Calculated properties

formula, symmetry, measured, functional, result
LiCl (lithium chloride), "F4̄3m, cubic", "LiCl (Fm-3m): density = 2.068 g/cm³ (single crystal, 295 K), cohesive energy = 682 kJ/mol (heats of formation)", GGA-PBE, density 1.68 g/cm³; energy above competing phases -1873 meV/atom; cohesive energy 3.39 eV/atom
Ce1 In4, "Imma, orthorhombic", -, GGA-PBE, density 7.55 g/cm³; energy above competing phases 35 meV/atom; cohesive energy 3.03 eV/atom; states at Fermi level 1.56 per eV per atom
As3 Br2 N1 S4, "Cm, monoclinic", -, r2SCAN+D4, density 3.28 g/cm³; energy above competing phases 344 meV/atom
Bi2 S13 Zr5, "R3̄m, rhombohedral", -, r2SCAN+rVV10, density 4.52 g/cm³; energy above competing phases 37 meV/atom; cohesive energy 5.17 eV/atom
F6 Lu1 Tl1, "P6̄, hexagonal", -, r²SCAN, density 7.97 g/cm³; energy above competing phases 14 meV/atom; cohesive energy 4.65 eV/atom
Al3 Ho1, "R3̄m, rhombohedral", Al3 Ho1 (hexagonal): density = 5.372 g/cm³ (X-ray density), GGA-PBE, density 5.29 g/cm³; energy above competing phases -25 meV/atom; states at Fermi level 0.32 per eV per atom
Al3 Pt1 Ru2 Th3, "P6̄2m, hexagonal", -, r²SCAN, density 10.58 g/cm³; cohesive energy 6.05 eV/atom; states at Fermi level 0.549 per eV per atom
Mn1 Ni2 O4, "Cmmm, orthorhombic", -, r2SCAN+U, density 5.51 g/cm³; energy above competing phases 23 meV/atom